Computed values

At the GGA-PBEsol level, Pd$_{6}$Se in R$\bar{3}$m, #166 (uniaxial strain ε = -2% along [1$\bar{1}$00]) shows a strain energy per atom of 0.317 meV atom⁻¹ and a uniaxial stress (tension positive) of -0.594 GPa.

According to r²SCAN, NbIr in Pmma, #51 (remark: doubtful: two programs disagree under PBEsol) has a 589 nm refractive index of 3.793.

At the HSE06+D3(BJ) level, Hf$_{2}$ZrSe$_{4}$Te$_{2}$ in Cm, #8 shows a calculated direct gap E$_{g}$,dir of 0.629 eV.

According to r²SCAN, Sc2CoPb in P4/mmm (remark: doubtful: it relaxed to a cell whose proportions differ from the given one's by over 8%) has a formation energy from the elements of -0.4 eV/atom.

According to PBEsol+DMFT, Fe$_{3}$Co$_{3}$Pd$_{2}$ in P4mm, #99 (under 3 GPa) has a calculated VBM–CBM gap of 0.0 eV.

At the HSE12s level, Ba$_{2}$Pd$_{3}$Bi$_{3}$ in Immm, #71 shows an electronic density of states near the Fermi level (within about 0.4 eV) of 0.277 states/eV per atom.

At the GGA-PBEsol level, ordered Mg$_{0.5}$Cd$_{0.25}$Zn$_{0.25}$S in P1, #1 shows a CBM effective mass of 0.19 m0.

According to HSE06, MoAl$_{5}$ in R32, #155 has a calculated VBM–CBM gap of 0.0 eV.

According to GGA-PBEsol, Ti3Cu in Pm-3m (-1% biaxial strain in the (110) plane) has an electronic density of states near the Fermi level (within about 0.2 eV) of 1.632 states/eV per atom, a mean Fermi speed of 1.662 10⁵ m/s and a strain energy per atom of 0.682 meV atom⁻¹.

According to rVV10, C$_{12}$H$_{10}$N$_{2}$Te$_{2}$ in P1, #1 (under 1.5 GPa) has an average volume per atom of 11 A^3/atom.

According to MACE-MPA-0 (machine-learned potential), NbAl$_{5}$ in R32, #155 has a B$_{0}$ of 131 GPa.

At the GGA-PBEsol level, KCuIn2Se4 in I-42m shows a formation energy from the elements of -0.5 eV/atom.

At the HSE06 level, USb in Fm-3m shows a magnetization M of 1.5 μ_B/atom.

At the PET-OMat-S (machine-learned potential) level, Co$_{5}$WSi$_{4}$ in P4/mmm, #123 shows a lowest zone-centre optic mode frequency (negative when imaginary) of 67.11 1/cm.

At the HSE06 level, MoW6Al in P4/mmm shows a calculated VBM–CBM gap of 0.0 eV.

According to HSE06, ordered Hf$_{0.75}$Ti$_{0.25}$Fe in P4/mmm, #123 has a calculated VBM–CBM gap of 0.0 eV.

According to BEEF-vdW, CrPt$_{4}$Ag$_{3}$ in I4/mmm, #139 (remark: doubtful: it includes the strain energy of another functional's geometry) has a formation energy from the elements of 0.0 eV/atom.

At the GGA-PBEsol level, Fr$_{3}$CuAg$_{2}$As$_{2}$ in C2/m, #12 shows a B$_{0}$ of 22 GPa.

According to rev-vdW-DF2, calcium disulphide in Pna2$_{1}$, #33 has a B$_{0}$ of 51 GPa.

According to r²SCAN+SOC, NbZrInC in P$\bar{3}$m1, #164 has a formation energy from the elements of -0.7 eV/atom.

At the GGA-PBEsol level, YSi$_{3}$ in Cmcm, #63 (under 2 GPa) shows an electronic density of states near the Fermi level (within about 0.2 eV) of 0.316 states/eV per atom, a Hill shear modulus of 67.22 GPa, a Hill-averaged Young's modulus of 165.8 GPa, a Poisson's ratio (Hill) of 0.233, a longitudinal sound speed in the polycrystalline material of 6.962 km/s and a transverse wave speed c$_{T}$ in a polycrystalline solid of 4.106 km/s.

According to rev-vdW-DF2, ordered GeSe$_{0.75}$Te$_{0.25}$ in Pm, #6 (uniaxial strain ε = +0.8% along [010]) has an average volume per atom of 25 A^3/atom.

According to HSE06, CdZnGe2As4 in I-4 (-0.8% uniaxial strain along [001]) has an average volume per atom of 24 A^3/atom.

According to PBEsol+SOC, L12 Ni$_{3}$Sn in Pm$\bar{3}$m, #221 (biaxial ε$_{∥}$ = +1%, (001) plane) has a mean Fermi speed of 1.445 10⁵ m/s.

At the HSE06 level, Ir2Rh4Al3Ga3 in Pmmm (+2.4% uniaxial strain along [100], other dimensions held) (remark: doubtful: the average over energy may be far from the value at the Fermi level itself, and can even change the other way) shows an electronic density of states near the Fermi level (within about 0.4 eV) of 0.245 states/eV per atom.

According to MGGAC, Co6RuNi in Pmm2 has a magnetization M of 1.5 μ_B/atom.

At the HSEsol level, KMgAsO$_{4}$ in I$\bar{4}$, #82 shows a calculated direct gap E$_{g}$,dir of 5.856 eV and a hole effective mass (harmonic mean over directions) of 5.460 m0.

At the HSE06 level, WV$_{2}$O$_{6}$ in P4$_{2}$/mnm, #136 (uniaxial strain ε = -0.75% along [100]) (remark: doubtful) shows a calculated VBM–CBM gap of 1.4 eV.

At the GGA-PBEsol level, LiZn2AlO4 in I-42m shows a hole effective mass (harmonic mean over directions) of 0.963 m0, a Hill shear modulus of 47.12 GPa, a Hill-averaged Young's modulus of 125.2 GPa, a C$_{11}$ of 152.4 GPa and a C$_{12}$ of 97.93 GPa.

According to MS2, AgIn2AsS2 in I-4m2 has an average volume per atom of 26 A^3/atom.

At the r²SCAN level, TiRuRhAl in F$\bar{4}$3m, #216 shows a lattice parameter a of 6.051 Å, a theoretical density of 8.357 g cm⁻³, a mean nearest-neighbor separation of 2.620 Å, a minimum first-shell distance around Ti of 2.620 Å and a maximum first-shell Ti–neighbour separation r$_{max}$ of 2.620 Å.

According to HSE06, SrIrNi in Imma (remark: without LO-TO splitting) has a highest phonon wavenumber at q = 0 (without LO–TO splitting) of 199 1/cm.